Simulation summary

Crystal  System  Method  Remark  Result
amorphous SiO2 with 4.1 OH per nm²  reaction Ru(tmm)(CO)3 → Ru(tmm)(CO)2* + CO (Ru(tmm)(CO)3 = tricarbonyl(trimethylenemethane)ruthenium) at a full inhibitor layer of benzotriazole (bound by benzotriazole + OH* → C6H4N3* + H2O; 2.1 per nm²), 1.45 nm² cell  rev-vdW-DF2//r²SCAN+rVV10  not checked against measurements; an unconfirmed saddle; one patch of a glass that a learned potential made; the slab has a lower form  transition-state energy relative to the separated reactants 1.55 eV; reaction barrier from the adsorbed state 2.26 eV; ΔE_TS, inhibited minus uninhibited surface, each at its best site 0.47 eV
gaseous Mo(MeCp)(CO)2⁺  triplet, cation of: dicarbonyl(methylcyclopentadienyl)molybdenum  ωB97X-D3(BJ)  a ground state's spin is unsure  shortest Mo–C bond length (central atom to ligand) 2.058 Å; largest Mo–C separation between centre and ligand 2.331 Å; bond angle ∠(C–Mo–C) 91 deg; C-Mo-MeCp angle 116 degrees
Si–N bond cleavage by F⁻ in the silicon nitride cluster model Si(NH2)2F-NH2 in aqueous solution  3 further explicit waters, etchant at 1 mol/L, associative path  LC-ωPBE-D3(BJ)/SMD//B3LYP-D4  this method missed its lab check  ΔG(separated reactants → reactant complex) at 25 °C 38.5 kJ/mol; first transition-state free energy referenced to the reactants at infinite separation (silicon–oxygen bond formation, 25 °C) 73.1 kJ/mol; ΔG for forming the first intermediate, an adduct, from the separate reactants at 25 °C 55.0 kJ/mol; relative Gibbs energy of TS2 (2 H transfers, 25 °C, separated reactants = 0) 71.3 kJ/mol; G(INT2, adduct) − G(separated reactants) at 25 °C -6.0 kJ/mol; G(INT3, adduct) − G(separated reactants) at 25 °C -0.9 kJ/mol
amorphous In-Ga-Zn oxide (In:Ga:Zn = 3:1:1)  O atom (bonded to 2 In, 1 Ga and 1 Zn; 3.21 Å from the defect) at an O vacancy holding one H (charge +1; as H on metal; the missing O was bonded to 2 In and 2 Zn; nearest metals Zn at 1.8 Å, In at 2.2 Å, Zn at 2.6 Å, In at 3.1 Å and Ga at 3.1 Å)  DFT (r2SCAN)  such values missed their lab check; a learned potential made the glass  ¹⁷O C_Q 2.93 MHz; η_Q 0.03